Calculated properties

| Formula | Symmetry | Theory | Remark | Formation energy [eV/atom] | observed |
|---|---|---|---|---|---|
| HfNiGeSi | Pm, monoclinic | DFT (PBE) | - | -0.3 | - |
| MoRuSi | F-43m, cubic | r2SCAN+rVV10 | - | -0.3 | - |
| In3Ga4As7 | R3m, rhombohedral | PET-MAD-S 1.6 (machine-learned potential) | - | -0.4 | - |
| Hf3Si4C3Ge4 | R3m, rhombohedral | DFT (r2SCAN) | doubtful: it includes the strain energy of another functional's geometry | 0.2 | - |
| Hf2TiMoO8 | Cm, monoclinic | r2SCAN+rVV10 | doubtful: it includes the strain energy of another functional's geometry | -3.2 | - |
| Ta4CN | P31m, trigonal | DFT (PBEsol) | - | -0.9 | - |
| Y3GaC | Pm-3m, cubic | SCAN | doubtful: it includes the strain energy of another functional's geometry | -0.6 | - |
| Ti4TaCN4 | Imm2 | DFT (PBEsol) | doubtful: it includes the strain energy of another functional's geometry | -1.6 | - |
| TiIrNi2Si4 | Pm, monoclinic | DFT (PBEsol) | - | -0.5 | - |
| In4GaAs5 | R3m, rhombohedral | DFT-LDA | doubtful: it includes the strain energy of another functional's geometry | -0.2 | - |
| LuY2N3 | Immm, orthorhombic | MACE-MPA-0 (machine-learned potential) | - | -1.8 | - |
| Ni2ZnCu | Fm-3m, cubic | PET-OMat-S (machine-learned potential) | - | -0.1 | - |
| GeGa2Se2Te2 | I-4m2, tetragonal | DFT-LDA | - | -0.1 | - |
| KNiZr2F11 | P-1, triclinic | PBE+U | - | -3.6 | - |
| YSc3O6 | R3, rhombohedral | DFT (PBEsol) | doubtful: it includes the strain energy of another functional's geometry | -3.6 | - |
| InGa5N5Sb | P3m1, trigonal | DFT (r2SCAN) | doubtful: it includes the strain energy of another functional's geometry | -0.3 | - |
| Sr2ZrHfO6 | Fm-3m, cubic | DFT (PBEsol) | - | -3.4 | - |
| GaGe2SbTe5 | P3m1 | r2SCAN+rVV10 | - | -0.1 | - |
| IrNi3Si2 | P-3m1, trigonal | DFT-LDA | doubtful: it includes the strain energy of another functional's geometry | -0.5 | - |
| BiSi2TaO8 | I-4m2, tetragonal | DFT (PBEsol) | doubtful: it includes the strain energy of another functional's geometry | -2.4 | - |
| LiLa2ZnGa2 | P-6m2, hexagonal | DFT (PBE) | - | -0.4 | - |
| TiAl | P-6m2 | optB86b-vdW | - | -0.3 | TiAl (P4/mmm): formation enthalpy = -72.4 kJ/mol (from fcc Al and alpha-Ti) |
| In5PAs4 | I-4m2, tetragonal | DFT (PBEsol) | - | -0.2 | - |
| KLaSn2O6 | P4/mmm, tetragonal | DFT (PBE) | doubtful: it includes the strain energy of another functional's geometry | -2.1 | - |